Calculated properties

The reaction SiH3Cl → SiH3* + Cl* on OH-terminated amorphous Al2O3 (7.2 OH nm⁻²) (1.11 nm² cell) was studied in r2SCAN+rVV10 (remark: not checked against measurements; a product has no bond to the surface, and might desorb; one patch of a glass that a learned potential made; the slab has a lower form), where its reaction energy from the separated reactants to the adsorbed products, with the surface annealed equals -1.07 eV.

Within r2SCAN meta-GGA, a free-standing [110] nanowire (d = 0.96 nm) of Rh (metallic rhodium) (space group No. 225) (14 atoms per repeat, 300 K, current along the wire, by projection on atomic spheres) (remark: magnetic here, unlike the bulk, perhaps spuriously; functionals differ widely on its moments) is found to have a relative contribution of under-coordinated atoms to the ballistic conductance of 69.0 %.

Within transition-state theory on rev-vdW-DF2, a single F adatom on clean GaN(10-10) (remark: the same calculation in r2SCAN+rVV10 missed its lab check on barriers; the prefactor is assumed, and may be tenfold off) is found to have a jump rate per path along the easiest diffusion direction at 25 °C of 2.8e+06 s⁻¹, a jump rate per path along the easiest diffusion direction at 100 °C of 6.7e+07 s⁻¹, a jump rate per path along the easiest diffusion direction at 250 °C of 2.7e+09 s⁻¹ and a jump rate per path along the easiest diffusion direction at 400 °C of 2.2e+10 s⁻¹.

The reaction P2(g) → P2* (adsorption of a growth species) on clean GaP(001)-2×4 with mixed dimers (2.36 nm² cell) was studied in RPBE//r2SCAN+rVV10 (remark: not checked against measurements; a bond of the slab itself opens), where its adsorption energy (negative if bound) equals -2.40 eV.

P on In's site in wurtzite InN (space group P63mc) (charge +2, no free-carrier scattering, 1e20 defects/cm³, averaged over directions) was studied in PBEsol (partly with r2SCAN force constants) + T-matrix and Boltzmann transport (remark: the same calculation in r2SCAN missed its lab check on dopants that give free carriers; the defect's scattering is probably a little low; the host's gap nearly or wholly closes in this functional), where its lattice thermal conductivity κL at 200 K equals 78.8 W/(m·K), its lattice thermal conductivity κL at 400 K equals 41.5 W/(m·K) and its lattice thermal conductivity κL at 600 K equals 28.9 W/(m·K).

Sb-doped SnO2 (P42/mnm, 6.25% of Sn sites substituted, 1.7×10²¹ cm⁻³) (periodic array of neutral dopants, at the undoped r2SCAN lattice, no spin-orbit coupling) was studied in TASK on r2SCAN geometries (remark: the same calculation in HSE06 missed its lab check), where its Fermi level position with respect to the valence band edge (EF − Ev) equals 3.849 eV, its shift of the absorption edge to higher energy equals 1.434 eV, its electron conductivity effective mass equals 0.454 mₑ and its bare plasma frequency ωp equals 2.29 eV.

Within ωB97M-V with measured sublimation enthalpies, the reaction Ir(C2H4)2Cp(g) + 5/4 CH3OH(g) → Ir(s) + 9/2 C2H4(g) + 5/4 CO(g) (remark: this method missed its lab check) is found to have a 298 K reaction enthalpy of 1.29 eV.

Ti on C's site in C (space group Fd-3m) (charge -1, spin 1/2, about D2d symmetry, nucleus: C with 4 C at 1.54 to 1.56 Å, 2.96 Å from the atom with the most spin, mean of 4 alike) was studied in DD-PBE0 on HSE06 geometries, where its carbon-13 contact hyperfine coupling equals -1.46 MHz, its anisotropic ¹³C HFC A_aniso (A∥ = A_iso + 2A_aniso) equals 0.57 MHz and its atomic spin population (Voronoi partitioning) equals 0.000 electrons.